We ran r2SCAN-D4/SMD//B3LYP-D4 on Y silicate Y-O scission by HF<sub>2</sub>⁻ (Y(OH)<sub>2</sub>(H<sub>2</sub>O)-OSi(OH)<sub>3</sub> cluster, aqueous phase) (3 additional explicit water molecules, 1 M etchant, pathway in which the metal first binds the incoming group) (remark: this method missed its lab check; the metal has fewer neighbors than in many solids, so may react far more easily than its film; the metal may hold too few waters; ωB97M-V's barriers on metals are below measured ones; forms with a further bridge, which can be much lower, were left out) and found that its ΔG‡ at 25 °C (maximum rise in G from the reactants or any prior minimum) is 28.9 kJ mol⁻¹ and its log10 of the Eyring rate constant per bond (s⁻¹) at 25 °C and 1 M etchant is 7.7. We ran r2SCAN-D4/SMD//B3LYP-D4 on the aqueous cleavage of the Ge-Si bond of GeH2(SiH3)-SiH3 (a cluster model of SiGe) by water (1 further explicit water, in pure water, direct path with no adduct) (remark: this method missed its lab check; ωB97M-V's barriers for Ge and SiGe are far above those from measured etch rates) and found that its ΔG‡ at 25 °C (maximum rise in G from the reactants or any prior minimum) is 201.2 kJ mol⁻¹ and its log10 of the Eyring rate constant per bond (s⁻¹) in pure water at 25 °C is -22.5. We ran ωB97M-V/C-PCM//B3LYP-D4 on the aqueous cleavage of the Si-Si bond of SiH(OSiH3)(SiH3)-SiH3 (a cluster model of silicon's native oxide) by HF with H3O⁺ (reactants plus 3 explicit H2O, preformed etchant complex conc. 1 M, direct non-adduct route) (remark: this method missed its lab check) and found that its ΔG‡ at 25 °C (maximum rise in G from the reactants or any prior minimum) is 158.1 kJ mol⁻¹ and its log10 of the Eyring rate constant per bond (s⁻¹) at 25 °C and 1 M preassociated etchant is -14.9. We ran LC-ωPBE-D3(BJ)/SMD//B3LYP-D4 on Si-O bond scission in Si(CH<sub>3</sub>)<sub>2</sub>(OH)-OSiH<sub>3</sub> (low-k OSG cluster model) by aqueous HF in the presence of H<sub>3</sub>PO<sub>4</sub> (microsolvated by 3 additional H2O, c(preassociated etchant) = 1 mol/L, associative path) (remark: this method missed its lab check) and found that its ΔG‡ at 25 °C (maximum rise in G from the reactants or any prior minimum) is 74.8 kJ mol⁻¹ and its log10 of the Eyring rate constant per bond (s⁻¹) at 25 °C and 1 M preassociated etchant is -0.3. When OH⁻-mediated Si–Ge bond scission in the SiGe model cluster Si(OH)F<sub>2</sub>-GeH<sub>3</sub> in water (extra explicit waters: 3, etchant: 1 M, mechanism: associative) is calculated with r2SCAN-D4/SMD//B3LYP-D4 (remark: this method missed its lab check; ωB97M-V's barriers for Ge and SiGe are far above those from measured etch rates), the ΔG‡ at 25 °C (maximum rise in G from the reactants or any prior minimum) is 43.3 kJ mol⁻¹ and the log10 of the Eyring rate constant per bond (s⁻¹) at 25 °C and 1 M etchant is 5.2. We ran r2SCAN-D4/SMD//B3LYP-D4 on Ge–Ge bond rupture on H₂O attack in aqueous medium (germanium represented by the cluster Ge(GeH<sub>3</sub>)(OH)<sub>2</sub>–GeH<sub>3</sub>) (extra explicit H2O: 6, medium: pure water, mechanism: direct with no adduct) (remark: this method missed its lab check; ωB97M-V's barriers for Ge and SiGe are far above those from measured etch rates) and found that its ΔG‡ at 25 °C (maximum rise in G from the reactants or any prior minimum) is 116.3 kJ mol⁻¹ and its log10 of the Eyring rate constant per bond (s⁻¹) in pure water at 25 °C is -7.6. When the aqueous cleavage of the Si-N bond of Si(OH)3-NHSi(OH)3 (a cluster model of silicon nitride) by water (helped by NH3) (3 further explicit waters, etchant at 1 mol/L, associative path) is calculated with PBE0-D3(BJ)/SMD//B3LYP-D4 (remark: this method missed its lab check; ωB97M-V's Si-N barriers are far below those from measured etch rates), the ΔG‡ at 25 °C (maximum rise in G from the reactants or any prior minimum) is 53.1 kJ mol⁻¹ and the log10 of the Eyring rate constant per bond (s⁻¹) at 25 °C and 1 M etchant is 3.5. When the aqueous cleavage of the Si-N bond of Si(NH2)3-NH2 (a cluster model of silicon nitride) by HF (1 further explicit water, etchant at 1 mol/L, associative path) is calculated with ωB97M-V/SMD//B3LYP-D4 (remark: this method missed its lab check; ωB97M-V's Si-N barriers are far below those from measured etch rates), the ΔG‡ at 25 °C (maximum rise in G from the reactants or any prior minimum) is 15.5 kJ mol⁻¹ and the log10 of the Eyring rate constant per bond (s⁻¹) at 25 °C and 1 M etchant is 10.1. We ran ωB97M-V/C-PCM//B3LYP-D4 on Si–Si bond scission by HF<sub>2</sub>⁻ in water for the silicon model cluster Si(OH)<sub>3</sub>–SiH<sub>2</sub>F (extra explicit waters: 3, etchant: 1 M, mechanism: associative) (remark: this method missed its lab check) and found that its ΔG‡ at 25 °C (maximum rise in G from the reactants or any prior minimum) is 53.6 kJ mol⁻¹ and its log10 of the Eyring rate constant per bond (s⁻¹) at 25 °C and 1 M etchant is 3.4. When the aqueous cleavage of the Si-N bond of Si(NH2)3-NH2 (a cluster model of silicon nitride) by water (6 further explicit waters, in pure water, an alternative to the lowest path found, associative path) is calculated with r2SCAN-D4/SMD//B3LYP-D4 (remark: this method missed its lab check; ωB97M-V's Si-N barriers are far below those from measured etch rates), the ΔG‡ at 25 °C (maximum rise in G from the reactants or any prior minimum) is 60.3 kJ mol⁻¹. When Si–C bond cleavage by HF in the low-k organosilicate cluster model Si(OH)<sub>3</sub>-CH<sub>3</sub> in aqueous solution (no further explicit waters, etchant at 1 mol/L, an alternative to the lowest path found, direct path with no adduct) is calculated with DLPNO-CCSD(T)/CBS//B3LYP-D4 plus ωB97M-V/SMD solvation (remark: this method missed its lab check), the ΔG‡ at 25 °C (maximum rise in G from the reactants or any prior minimum) is 181.7 kJ mol⁻¹. When Si-O bond rupture in the Si(CH<sub>2</sub>CH<sub>2</sub>CF<sub>3</sub>)(OH)<sub>2</sub>-OSiH<sub>3</sub> model cluster by OH⁻(aq), representing a low-k film or a silane monolayer (extra explicit waters: 3, etchant: 1 M, mechanism: associative) is calculated with ωB97M-V/SMD//B3LYP-D4 (remark: this method missed its lab check), the ΔG‡ at 25 °C (maximum rise in G from the reactants or any prior minimum) is 49.8 kJ mol⁻¹, the log10 of the Eyring rate constant per bond (s⁻¹) at 25 °C and 1 M etchant is 4.1 and the log10 of the dilute-limit bimolecular TST rate constant per bond in M⁻¹ s⁻¹ at 25 °C is 5.2.